The reaction MoOCl4 → MoOCl3* + Cl* on OH-terminated monoclinic HfO₂(1̄11) (2.3 terminal and 2.3 bridging OH nm⁻²) (1.31 nm² surface unit cell) was studied in r²SCAN+rVV10 (remark: not checked against measurements; other bonds change too), where its ΔE, separated reactants → adsorbed products equals -2.80 eV.
Within RPBE//r²SCAN+rVV10, MoO2Cl2 adsorbed on O-precovered W(110) (θ = 0.5 ML, threefold hollows, 2×1 structure) (1.13 nm² surface unit cell) (remark: not checked against measurements; a bond of the adsorbed molecule is much longer than in the gas) is found to have an energy change on adsorption of the intact molecule (negative if bound) of -0.11 eV.
The reaction Ru(tmm)(CO)3 → C7H5O3Ru* + H* (by C-H scission; Ru(tmm)(CO)3 = tricarbonyl(trimethylenemethane)ruthenium) at a full inhibitor layer of octylphosphonic acid (bound by OctPO3H2 → PC8H18O3* + ½ H2; 5.7 per nm²), less one molecule per cell, on clean (0001) facet of Ru (in-plane cell area 1.57 nm², pressure of the gas 10 Pa) was studied in transition-state theory on r²SCAN+rVV10 (remark: not checked against measurements; from a constrained structure, not a true saddle; the final products' energy is unknown; the reference layer relaxed to a lower form; with estimated vibrations), where its log10 of net reaction events per site per second at 150 °C, disregarding competing reactions equals -34.8, its log10 of net reaction events per site per second at 250 °C, disregarding competing reactions equals -28.4 and its log10 of net reaction events per site per second at 350 °C, disregarding competing reactions equals -24.0.
Within transition-state theory on r²SCAN+rVV10, MoCl5 adsorbed on a full inhibitor layer of phenol (bound by phenol → C6H5O* + ½ H2; 5.6 per nm²) on bare TiN(100) (1.78 nm² cell, gas at 10 Pa) (remark: not checked against measurements; its electronic state is in doubt; the adsorbed precursor is ionized, so this holds only at about one per cell; with estimated vibrations) is found to have a log10 of the fractional coverage of physisorbed or chemisorbed intact molecules in equilibrium with the gas at 400 °C, not counting reactions of -4.0.
The reaction [C6H6N]* + TiBr4 → Br* + [C6H6N]TiBr3 at a full inhibitor layer of aniline (bound by aniline → C6H6N* + ½ H2; 5.4 per nm²), less one molecule per cell, on clean (111) facet of Cu (1.48 nm² surface unit cell) was studied in optB88-vdW//r²SCAN+rVV10 (remark: not checked against measurements), where its overall energy change of reaction from isolated reactants to isolated products equals -0.59 eV.
Tetrakis(ethylmethylamido)hafnium adsorbed on α-cristobalite SiO₂(101) slab terminated with NH₂ at 4.9 groups/nm² (1.63 nm² surface unit cell) was studied in transition-state theory on ωB97M-V//r²SCAN+rVV10 (remark: not checked against measurements; the slab has a lower form; the surface is metastable, as it has a lower form), where its log10 of the first-order rate constant for molecular desorption in s⁻¹ at 150 °C equals 10.3 and its log10 of the first-order rate constant for molecular desorption in s⁻¹ at 250 °C equals 12.5.
Within transition-state theory on HSE06-D3(BJ)//r²SCAN+rVV10, HfCl4 adsorbed on a full inhibitor layer of aniline (bound by aniline + OH* → C6H6N* + H2O; 3.3 per nm²) on hydroxyl-covered hexagonal La₂O₃(0001) (OH coverage 10.0 nm⁻²) (in-plane cell area 1.20 nm², pressure of the gas 10 Pa) (remark: not checked against measurements; the slab has a lower form; the surface has many forms, and lower ones may exist; with estimated vibrations) is found to have a log10 of the fractional coverage of physisorbed or chemisorbed intact molecules in equilibrium with the gas at 250 °C, not counting reactions of -7.4.
MoO2Cl2 adsorbed on a full inhibitor layer of (dimethylamino)trimethylsilane (bound by SiMe3(NMe2) → SiC5H14N* + ½ H2; 1.9 per nm²) on bare cubic TaN(100), distorted (1.54 nm² cell, gas at 10 Pa) was studied in transition-state theory on r²SCAN+rVV10 (remark: not checked against measurements; its electronic state is in doubt; the ideal slab's distortion is peculiar to this cell; with estimated vibrations), where its log10 of the fractional coverage of physisorbed or chemisorbed intact molecules in equilibrium with the gas at 400 °C, not counting reactions equals 0.0.
The reaction Ru(PhEt)* + H2 → Ru(PhEt)(H2) (which leaves the surface, with the co-reactant's H-H bond parted) on amorphous Si3N4 with 4.3 NH2 and 4.3 NH per nm², carrying the product of Ru(PhEt)(Et-chd) → Ru(PhEt)* + Et-chd (in-plane cell area 1.16 nm², pressure of the gas 10 Pa) was studied in transition-state theory on HSE06-D3(BJ)//r²SCAN+rVV10 (remark: not checked against measurements; a higher saddle may lie on the way; a lower path may exist; a spin crossing wasn't calculated; a structure isn't fully relaxed; an upper limit; includes a rearrangement of the surface; its edge-sharing tetrahedra may be unusually reactive; its electronic state is in doubt; one patch of a glass that a learned potential made; the final products' energy is unknown; the precursor's own reaction is doubtful; the reference surface relaxed to a lower form; the slab has a lower form; the surface rearranged as it relaxed), where its log10 of net reaction events per site per second at 150 °C, disregarding competing reactions equals -1.5, its log10 of net reaction events per site per second at 250 °C, disregarding competing reactions equals -0.6, its log10 of net reaction events per site per second at 350 °C, disregarding competing reactions equals 0.0 and its log10 of net reaction events per site per second at 450 °C, disregarding competing reactions equals 0.5.
Within transition-state theory on optB88-vdW//r²SCAN+rVV10, tricarbonyl(trimethylenemethane)ruthenium adsorbed on a full inhibitor layer of pyridine (bound by pyridine → C5H4N* + H*; 2.0 per nm²), less one molecule per cell, on amorphous MoO3 with 4.1 OH per nm² (a model of molybdenum's native oxide) (1.46 nm² cell, gas at 10 Pa) (remark: not checked against measurements; one patch of a glass that a learned potential made; with estimated vibrations) is found to have a log10 of the fractional coverage of physisorbed or chemisorbed intact molecules in equilibrium with the gas at 250 °C, not counting reactions of -5.6.